Calculated properties

formula; system; functional; remark; result
β-Ga₂O₃ (001) with a VGe₂ overlayer; -; r²SCAN with HSE06 band edges; this method failed its lab check; "Ec − EF at the interface 0.44 eV; EF − Ev at the interface 3.75 eV"
AgGaTe₂ (110) grown on CdZnTe₂ (112) [zincblende (110)], fit 2; -; r²SCAN+rVV10; not checked against measurements; "band offset VBM(film) − VBM(substrate) 0.24 eV; band offset CBM(film) − CBM(substrate) -0.27 eV"
crystalline Ti₃ZrC₄ gate electrode on a-Al₂O₃, with 4.5 O/nm² at the interface; -; r²SCAN; "a learned potential made the glass; this method failed its lab check"; effective work function 3.974 eV
Pd dopant on the interfacial Ni site of the NiSi₂(110)/Si(110) contact; 1.59 × 10¹⁴ atoms per square centimeter; HSE; "another sort of site lies lower; an idealized interface; the same calculation in r2SCAN failed its lab check"; "electron SBH 0.48 eV; Schottky barrier height for holes 0.67 eV"
Pmmn RuB2(001) on F-43m CdSe(110); -; r²SCAN+rVV10 with HSE06 band edges; this method failed a lab check: a barrier's change between two metals on one substrate; "Ec − EF at the interface 0.02 eV; EF − Ev at the interface 1.37 eV"
P-3m1 SnS2(0001) on F-43m ZnS(111)A; -; r²SCAN+rVV10; -; "work of separation 0.43 J/m^2; shortest interfacial contact distance 2.62 Å; interface dipole -0.04 eV"
interface of GaP₀.₂₅As₀.₇₅ with AlP₀.₄₃₇₅As₀.₅₆₂₅, strained to GaP (110); -; HSE06 + spin-orbit coupling; -; "band offset CBM(second layer) − CBM(first layer) -0.422 eV; band offset VBM(first layer) − VBM(second layer) 0.710 eV; theoretical Eg(first layer) 1.376 eV; theoretical Eg(second layer) 1.664 eV"
Si (111) with a Ti₅Si₃ overlayer, with segregated W; -; r²SCAN; -; interfacial energy per unit area (γ_int) 0.97 J/m^2
MgAl₂O₄ (110) on top of Na₂S₅ (110); -; r²SCAN+rVV10; -; "work of separation 0.76 J/m^2; shortest interfacial contact distance 2.19 Å; interface dipole 0.93 eV"
Si (001) with a SrSi overlayer, with segregated Pt; -; r²SCAN with HSE06 band edges; this method failed its lab check; "Ec − EF at the interface 0.50 eV; EF − Ev at the interface 0.62 eV"
Bi₄Ge₃O₁₂ (110) grown on rhombohedral LaAlO₃ (112̄0); -; r²SCAN+rVV10 with HSE06 band edges; -; band offset VBM(film) − VBM(substrate) -0.92 eV
Cmcm CaPtO3(110) on Fm-3m Cs2PtCl6(110); -; r²SCAN+rVV10; -; "work of separation 0.71 J/m^2; shortest interfacial contact distance 2.41 Å; interface dipole 0.00 eV"
P4/nmm SrHBr(001) on Pnma Sb2Se3(100); -; r²SCAN+rVV10; -; "work of separation 0.16 J/m^2; shortest interfacial contact distance 3.37 Å; interface dipole 0.10 eV"
ScSi (111) on top of SiC (110) [F4̄3m]; -; r²SCAN+rVV10; -; "shortest interfacial contact distance 2.17 Å; interface dipole -1.02 eV"
ZnO (0001) with a WRh₃ overlayer; -; r²SCAN with HSE06 band edges; this method failed its lab check; "Ec − EF at the interface 0.90 eV; EF − Ev at the interface 1.60 eV"
I4/mcm Ni2B(110) on P42/mnm GeO2(100); -; r²SCAN+rVV10 with HSE06 band edges; this method failed a lab check: a barrier's change between two metals on one substrate; "Ec − EF at the interface 0.43 eV; EF − Ev at the interface 3.32 eV"